GGA-PBEsol gives YAl3O6 [R-3] a bulk modulus of 178 GPa. rVV10 gives HfVS2Se2 [P-3m1] (lattice parameters set to HfTaS2Se2 values) a bulk modulus of 32 GPa. r²SCAN gives Ag4Bi [C2/m] (lattice parameters set to Ag4Sn values) a bulk modulus of 120 GPa. MACE-MPA-0 (machine-learned potential) gives IrCr2PO8 [Cmmm] a bulk modulus of 218 GPa. PET-OMat-S (machine-learned potential) predicts that K2BaPb2Te4 [C2/m] has a bulk modulus of 13 GPa. PET-OMat-S (machine-learned potential) gives CrPt3 [Pmmn] (remark: not the ground state) a bulk modulus of 137 GPa. r²SCAN predicts that Heusler FeCo2In [Fm-3m] has a bulk modulus of 162 GPa. PET-OMat-S (machine-learned potential) predicts that Zr2Ta2NbCo [C2/m] has a bulk modulus of 152 GPa. GGA-PBEsol gives Sr3GeH2 [Cmcm] a bulk modulus of 30 GPa. HSE gives Ba2Lu2O5 [P4/mmm] a bulk modulus of 103 GPa. PET-OMat-S (machine-learned potential) predicts that Ta2Pd [I4/mcm] has a bulk modulus of 204 GPa. MACE-MPA-0 (machine-learned potential) gives KLu2NbO6 [P21/c] a bulk modulus of 96 GPa. SevenNet-l3i5 (machine-learned potential) predicts that Ti8Co6PdPt [P2/m] has a bulk modulus of 151 GPa. GGA-PBEsol gives YSi3 [I4/mmm] a bulk modulus of 98 GPa. PET-OMAD-S (machine-learned potential) predicts that In4NSb3 [I-42m] has a bulk modulus of 53 GPa. PET-OMat-S (machine-learned potential) gives TiPt7 [Fm-3m] a bulk modulus of 232 GPa. PET-OMat-S (machine-learned potential) gives YScGe [I4/mmm] a bulk modulus of 67 GPa. HSE predicts that CaCu2Al [R-3m] has a bulk modulus of 55 GPa. MACE-MPA-0 (machine-learned potential) gives Fe6AlGe2 [P-62m] a bulk modulus of 151 GPa. MACE-MPA-0 (machine-learned potential) gives Ta3Co3Al2 [R32] a bulk modulus of 205 GPa. GGA-PBEsol gives TiFeCoGe [F-43m] (lattice parameters set to CrFeCoGe values) a bulk modulus of 281 GPa. GGA-PBEsol predicts that TaNb2MoC4 [Cm] has a bulk modulus of 329 GPa. PET-MAD-S 1.6 (machine-learned potential) predicts that Ag6CdGa [P4/mmm] (lattice parameters set to Ag6ZnGa values) has a bulk modulus of 95 GPa. PET-OMat-S (machine-learned potential) gives ScPb2VO6 [P4/mmm] a bulk modulus of 144 GPa. PET-OMat-S (machine-learned potential) predicts that Ca2MgCu4Ga3 [P-4m2] has a bulk modulus of 62 GPa. GGA-PBEsol predicts that Y2SiSe [R-3m] has a bulk modulus of 73 GPa. CHGNet 0.3.0 (machine-learned potential) gives ScNi2TaO6 [R3] a bulk modulus of 135 GPa. r²SCAN gives Rh5RuAl6 [Cmmm] a bulk modulus of 217 GPa. r²SCAN gives Al6N2P3As [P3m1] a bulk modulus of 104 GPa. PET-MAD-S 1.6 (machine-learned potential) predicts that Pb7SiC4 [P3m1] has a bulk modulus of 43 GPa. r²SCAN gives Zr6WSb2 [P-62m] a bulk modulus of 116 GPa. HSE gives Ir7Zn [Fm-3m] a bulk modulus of 352 GPa.